First-principles data

Compound	Symmetry	Theory	Remark	Result
CsNaCdSe$_2$	I$\bar{4}$m2	DFT-PBEsol	-	directionally averaged hole effective mass (harmonic mean) 0.456 mₑ; shear modulus (VRH average) 11.93 GPa; Hill Young's modulus E$_H$ 30.16 GPa; elastic stiffness c11 47.43 GPa; elastic stiffness c12 12.14 GPa
AuC$_2$N$_3$	Cmcm	r2SCAN+D3(BJ)	doubtful	directionally averaged hole effective mass (harmonic mean) 0.853 mₑ